Computed values

| crystal | symmetry | functional | bulk modulus [GPa] |
|---|---|---|---|
| BaSrBiCl | P4/mmm, no. 123 | BLYP | 23 |